Simulation summary

Compound	Space group	System	Functional	Result
gruzdevite (Cu6Hg3Sb4S12)	-	-	harmonic phonons in HSE06 (as a correction to r²SCAN's)	lowest optical phonon at Γ (negative if imaginary) by HSE06 38 cm⁻¹; mean phonon frequency by HSE06 172 cm⁻¹; top of the phonon spectrum by HSE06 358 cm⁻¹; zero-point energy by HSE06 32.0 meV per atom; root-mean-square displacement of Cu along one axis at 0 K by HSE06 0.0562 Å; mean frequency of Cu's vibrations by HSE06 104 cm⁻¹
Li5NpO6	C2/m	element: Np	harmonic phonons in HSE06 (as a correction to r²SCAN's)	lowest optical phonon at Γ (negative if imaginary) by HSE06 129 cm⁻¹; highest phonon at Γ without the LO shift by HSE06 766 cm⁻¹; lowest phonon among the waves that double the cell (negative if imaginary) by HSE06 67 cm⁻¹; most imaginary phonon (negative, or 0 if there is none) by HSE06 0 cm⁻¹; top of the phonon spectrum by HSE06 786 cm⁻¹; mean phonon frequency by HSE06 348 cm⁻¹
Li3MgNpO6	C2	element: Np	harmonic phonons in HSE06 (as a correction to r²SCAN's)	lowest optical phonon at Γ (negative if imaginary) by HSE06 -16 cm⁻¹; highest phonon at Γ without the LO shift by HSE06 778 cm⁻¹; lowest phonon among the waves that double the cell (negative if imaginary) by HSE06 -66 cm⁻¹; most imaginary phonon (negative, or 0 if there is none) by HSE06 -66 cm⁻¹; top of the phonon spectrum by HSE06 793 cm⁻¹